{"formula": "GaSb", "sg": "F-43m", "case": "recoiling Sb atom, bonded to 4 Ga, 144-atom cell at 0 K, kicked along [0.75 0.4 1], 54° from pointing at a bonded neighbour, on a line that passes 1.4 Å from the Sb atom 4.1 Å ahead", "xc": "r2SCAN molecular dynamics", "remark": "not checked against measurements; from the kinematics of one head-on collision with a free atom", "minimum incident Xe ion energy to transfer the threshold displacement energy (any surviving defect) [eV]": 12.5, "E_min of electrons to transfer Ed (any surviving defect) [keV]": 474}
{"formula": "HfO2", "case": "recoiling Hf atom, monoclinic baddeleyite structure, axes a < b < c, β = 99°, bonded to 7 O, 192-atom cell at 0 K, kicked about 3° off [010], 38° from pointing at a bonded neighbour, on a line that passes 1.3 Å from the O atom 1.6 Å ahead", "xc": "r2SCAN molecular dynamics", "remark": "this method missed its lab check in oxides; from the kinematics of one head-on collision with a free atom", "minimum incident Xe ion energy to transfer the threshold displacement energy (any surviving defect) [eV]": 42.0, "E_min of electrons to transfer Ed (any surviving defect) [keV]": 1400}